DFT results

Within GGA-PBEsol, ordered In0.5Al0.5N (#156) is found to have a density of 5.463 g/cm³, a mean distance to the nearest neighbour of 1.953 Å, a lattice constant a of 3.307 Å, a lattice constant c of 5.449 Å and a mean distance from the N site to its 4 nearest neighbours of 2.036 Å.